compound, system, method, remark, result
an N dangling bond (backed by two Si) near the interface of nitrided SiO2 on Si(001), "1.9 Å into the amorphous SiO2 from interface 2, total charge +1, reaction: N-H → bare N + H in a nearby bond", HSE06 + transition-state theory with a kT/h prefactor, "one path at one site in one model; a carrier stays in the bands, so the reacting atoms have another charge; not checked against measurements", log10 of the zero-point-energy-corrected forward reaction frequency in Hz (s⁻¹) at 125 °C -34.1; log10 of the zero-point-energy-corrected forward reaction frequency in Hz (s⁻¹) at 400 °C -14.7; base-10 logarithm of the reverse rate constant (s⁻¹) including zero-point energy at 125 °C 4.3; base-10 logarithm of the reverse rate constant (s⁻¹) including zero-point energy at 400 °C 8.1
oxygen vacancy near the a-SiO2/a-InGaZnO4 interface (model 2), "5.4 Å into the amorphous SiO2 from interface 1, total charge 0, reaction: Si-Si + H2S → Si-SH + H-Si", HSE06 + transition-state theory with a kT/h prefactor, one path at one site in one model; an end point may not be fully relaxed; not checked against measurements, log10 of the zero-point-energy-corrected forward reaction frequency in Hz (s⁻¹) at 125 °C -13.7; log10 of the zero-point-energy-corrected forward reaction frequency in Hz (s⁻¹) at 400 °C -2.6; base-10 logarithm of the reverse rate constant (s⁻¹) including zero-point energy at 125 °C -8.5; base-10 logarithm of the reverse rate constant (s⁻¹) including zero-point energy at 400 °C 0.5
a regular Si-Si bond near the interface of SiO2 on Si0.5Ge0.5(001) strained to Si, "1.6 Å into the Si0.5Ge0.5 from interface 1, total charge 0, reaction: Si-Si + HF → Si-F + H-Si", HSE06 + transition-state theory with a kT/h prefactor, one path at one site in one model; not checked against measurements, log10 of the zero-point-energy-corrected forward reaction frequency in Hz (s⁻¹) at 125 °C -11.4; log10 of the zero-point-energy-corrected forward reaction frequency in Hz (s⁻¹) at 400 °C -1.2
near-interface Si dangling bond with two C and one N back-bonds at nitrided SiO2 on 4H-SiC(11-20), "0.6 Å into the 4H-SiC from interface 1, total charge 0, reaction: Si-H + H′2 → Si-H′ + HH′", HISS + transition-state theory with a kT/h prefactor, one path at one site in one model; an end point may not be fully relaxed; the path dips below its start; the same calculation in HSE06 missed its lab check, log10 of the zero-point-energy-corrected forward reaction frequency in Hz (s⁻¹) at 125 °C -15.9; log10 of the zero-point-energy-corrected forward reaction frequency in Hz (s⁻¹) at 400 °C -3.9
"silicon dangling bond with two Si neighbors and one O neighbor, near the interface of a HfO2/SiO2 bilayer on Si(001)", "0.6 Å into the Si from interface 1, the upper (001) face of Si against SiO2, total charge 0, reaction: Si-H → bare Si + H on a nearby anion", HSE06 + transition-state theory with a kT/h prefactor, one path at one site in one model; this method missed its lab check, log10 of the zero-point-energy-corrected forward reaction frequency in Hz (s⁻¹) at 125 °C -29.5; log10 of the zero-point-energy-corrected forward reaction frequency in Hz (s⁻¹) at 400 °C -11.9
regular In-O bond near the a-Al2O3/a-InGaZnO4 interface, "2.0 Å into the amorphous InGaZnO4 from interface 1, total charge 0, reaction: among the atoms of In-O + HF, a step that breaks In-O, In-O, In-O, In-O, Zn-O, O-Al and O-H and forms In-O, In-O, In-F, In-O, O-Al, O-Al and O-H", r²SCAN+rVV10 + transition-state theory with a kT/h prefactor, one path at one site in one model; a more direct path may be much lower; not checked against measurements, log10 of the zero-point-energy-corrected forward reaction frequency in Hz (s⁻¹) at 125 °C 3.7; log10 of the zero-point-energy-corrected forward reaction frequency in Hz (s⁻¹) at 400 °C 7.7; base-10 logarithm of the reverse rate constant (s⁻¹) including zero-point energy at 125 °C -2.7; base-10 logarithm of the reverse rate constant (s⁻¹) including zero-point energy at 400 °C 3.9
O vacancy near the amorphous HfO2/amorphous SiO2 interface, "0.3 Å into the amorphous HfO2 from interface 1, total charge +2, reaction: H in the O vacancy + H on a nearby anion → the vacancy + H2", HISS + transition-state theory with a kT/h prefactor, one path at one site in one model; may include a change elsewhere in the stack; not checked against measurements, log10 of the zero-point-energy-corrected forward reaction frequency in Hz (s⁻¹) at 125 °C -13.4; log10 of the zero-point-energy-corrected forward reaction frequency in Hz (s⁻¹) at 400 °C -2.4; base-10 logarithm of the reverse rate constant (s⁻¹) including zero-point energy at 125 °C -9.2; base-10 logarithm of the reverse rate constant (s⁻¹) including zero-point energy at 400 °C 0.0
Ge dangling bond back-bonded to three Ge atoms near the GeO2/Ge(001) interface, "0.9 Å into the Ge from interface 1, total charge 0, reaction: Ge-H + H2O → Ge-OH + H2", r²SCAN + transition-state theory with a kT/h prefactor, one path at one site in one model; not checked against measurements, log10 of the zero-point-energy-corrected forward reaction frequency in Hz (s⁻¹) at 125 °C -7.4; log10 of the zero-point-energy-corrected forward reaction frequency in Hz (s⁻¹) at 400 °C 1.2
"threefold-coordinated As with a dangling bond (bonded to one Al, one Ga and one In) near the interface of Al2O3 on As-terminated (001) In0.5Ga0.5As", "1.0 Å into the In0.5Ga0.5As from interface 2, the lower As-terminated (001) face of In0.5Ga0.5As against Al2O3, total charge 0, reaction: As-H → bare As + H in a nearby bond", r²SCAN + transition-state theory with a kT/h prefactor, one path at one site in one model; the bonds that change differ from those named; not checked against measurements, log10 of the zero-point-energy-corrected forward reaction frequency in Hz (s⁻¹) at 125 °C -2.6; log10 of the zero-point-energy-corrected forward reaction frequency in Hz (s⁻¹) at 400 °C 4.0
regular Ga-O bond near the a-Al2O3/a-InGa3Zn2O8 interface, "0.9 Å into the amorphous InGa3Zn2O8 from interface 2, total charge 0, reaction: Ga-O + H2 → Ga-H + H-O", r²SCAN+rVV10 + transition-state theory with a kT/h prefactor, one path at one site in one model; not checked against measurements, log10 of the zero-point-energy-corrected forward reaction frequency in Hz (s⁻¹) at 125 °C 0.6; log10 of the zero-point-energy-corrected forward reaction frequency in Hz (s⁻¹) at 400 °C 5.8; base-10 logarithm of the reverse rate constant (s⁻¹) including zero-point energy at 125 °C 10.6; base-10 logarithm of the reverse rate constant (s⁻¹) including zero-point energy at 400 °C 11.8
SiO2/Si0.75Ge0.25(110) interface with the Si0.75Ge0.25 strained to Si, "Si dangling bond (backed by three Si, a centre of the Pb family) near the interface, 0.9 Å into the Si0.75Ge0.25 from interface 1, total charge 0, reaction: Si• + HCl → Si-Cl + H", LC-ωPBE + transition-state theory with a kT/h prefactor, "one path at one site in one model; the released atom ends up bonded, not free; not checked against measurements", log10 of the zero-point-energy-corrected forward reaction frequency in Hz (s⁻¹) at 125 °C 10.0; log10 of the zero-point-energy-corrected forward reaction frequency in Hz (s⁻¹) at 400 °C 11.4
O vacancy near the amorphous HfO2/amorphous Al2O3 interface, "0.1 Å into the amorphous Al2O3 from interface 1, total charge +2, reaction: H in the O vacancy + H on a nearby anion → the vacancy + H2", HSE06 + transition-state theory with a kT/h prefactor, one path at one site in one model; not checked against measurements, log10 of the zero-point-energy-corrected forward reaction frequency in Hz (s⁻¹) at 125 °C 4.2; log10 of the zero-point-energy-corrected forward reaction frequency in Hz (s⁻¹) at 400 °C 8.0; base-10 logarithm of the reverse rate constant (s⁻¹) including zero-point energy at 125 °C -1.0; base-10 logarithm of the reverse rate constant (s⁻¹) including zero-point energy at 400 °C 4.9